Computed values

PBEsol on r2SCAN geometries run on Ru [P63/mmc], Ge on Ru's site at the coherent twin boundary on (10-12) (remark: not checked against measurements; the reference site may not be converged) finished: segregation energy (on the tighter site in the fault plane, negative if bound) = -0.820 eV
RPBE on r2SCAN geometries run on Ag [Fm3̄m], substitutional Pt on the Ag site at the maximum of the generalized stacking fault energy (GSFE) curve for 1/6[112̄] slip on the (111) plane (remark: not checked against measurements) finished: segregation energy (on the site nearest the fault plane, negative if bound) = 0.037 eV, segregation energy (on the lowest site near the fault, negative if bound) = -0.001 eV
HSE06 on r2SCAN geometries run on ZnO [P63mc], Fe on Zn's site at the prismatic stacking fault on (11-20), with a shift of 1/2[1-101], charge +1 (remark: not checked against measurements) finished: segregation energy (on the site nearest the fault plane, negative if bound) = 0.005 eV, segregation energy (on the lowest site near the fault, negative if bound) = -0.079 eV
PBEsol on r2SCAN geometries run on GaAs [F4̄3m], iron on a gallium site at an antiphase domain boundary lying on (110), after a lateral shift from the ideal structure, charge state 0 (remark: not checked against measurements; a structure wasn't relaxed in its final electronic state) finished: segregation energy (on the site nearest the fault plane, negative if bound) = 0.042 eV, segregation energy (on the lowest site near the fault, negative if bound) = -0.122 eV
HSE06 on r2SCAN geometries (VASP) run on Si [P6₃/mmc], Pb substituting for Si at the I3-type (T2) stacking fault on the (0001) plane, charge state 0 (remark: not checked against measurements) finished: segregation energy (on the site nearest the fault plane, negative if bound) = 0.004 eV
RPBE on r2SCAN geometries run on Mo [Im3̄m], substitutional Pt on the Mo site at the maximum of the generalized stacking fault energy (GSFE) curve for 1/2[11̄1] slip on the (110) plane (remark: not checked against measurements) finished: segregation energy (on the site nearest the fault plane, negative if bound) = -0.915 eV
BEEF-vdW on rescaled rev-vdW-DF2 geometries run on PtSi(011) slab with one Sn atom substituted at the Pt site 1.0 Å below its Si-terminated surface, shortest axis b, longest axis c, tin relaxes out of the lattice site (remark: the same calculation in rev-vdW-DF2 missed its lab check on pure metals; reference state: metastable, as a structure with a displaced host atom lies lower) finished: segregation energy (from the like site 4.0 Å deep, negative if this site is favored) = -2.62 eV
PBEsol on r2SCAN geometries run on SiC [F4̄3m], B_C at the (111) extrinsic stacking fault, charge state -1 (remark: not checked against measurements) finished: segregation energy (on the site nearest the fault plane, negative if bound, from the side of the polar fault on which the guest's energy is lower) = 0.080 eV, segregation energy (on the lowest site near the fault, negative if bound, from the side of the polar fault on which the guest's energy is lower) = -0.037 eV
r2SCAN run on BN [F4̄3m], substitutional In on the B site at the (111) intrinsic stacking fault, charge state 0 (remark: not checked against measurements) finished: segregation energy (on the site nearest the fault plane, negative if bound) = -0.579 eV, change in the fault energy per 1% of sites (estimated for a dilute random solution) = -17.8 mJ/m²
PBEsol on r2SCAN geometries run on Cu [Fm3̄m], substitutional Ge on the Cu site at the maximum of the generalized stacking fault energy (GSFE) curve for 1/6[112̄] slip on the (111) plane (remark: not checked against measurements) finished: segregation energy (on the site nearest the fault plane, negative if bound) = -0.094 eV
PBEsol on rescaled r2SCAN geometries (VASP) run on BAs [F-43m], Al on B's site at the coherent twin boundary on (111), a rotation twin, charge 0 (remark: not checked against measurements) finished: segregation energy (on the site nearest the fault plane, negative if bound) = -0.074 eV
rev-vdW-DF2 run on P in place of one Ni atom 0.7 Å below the Ni-terminated δ-Ni2Si(100) surface, axes b < a < c (remark: this method missed its lab check on pure metals) finished: segregation energy (from the like site 3.8 Å deep, negative if this site is favored) = -0.58 eV
HSE06 on r2SCAN geometries run on CdTe [F-43m], Br on Te's site at the coherent twin boundary on (111), a rotation twin, charge +1 (remark: not checked against measurements) finished: segregation energy (on the site nearest the fault plane, negative if bound, from the side of the polar fault on which the guest's energy is lower) = -0.009 eV
PBEsol on r2SCAN geometries run on CdS [P6₃mc], scandium on a cadmium site at an I2-type (0001) stacking fault, charge state +1 (remark: not checked against measurements) finished: segregation energy (on the site nearest the fault plane, negative if bound, from the side of the polar fault on which the guest's energy is lower) = 0.069 eV, segregation energy (on the lowest site near the fault, negative if bound, from the side of the polar fault on which the guest's energy is lower) = 0.026 eV
PBEsol on r2SCAN geometries run on InN [P6₃mc], silicon on a nitrogen site at an I2-type (0001) stacking fault, charge state -1 (remark: not checked against measurements) finished: segregation energy (on the site nearest the fault plane, negative if bound, from the side of the polar fault on which the guest's energy is lower) = -0.065 eV
r2SCAN run on GaSb [F-43m], Sb on Ga's site at the intrinsic stacking fault on (111), charge 0 (remark: not checked against measurements) finished: segregation energy (on the site nearest the fault plane, negative if bound) = -0.220 eV, change in the fault energy per 1% of sites (estimated for a dilute random solution) = -3.0 mJ/m²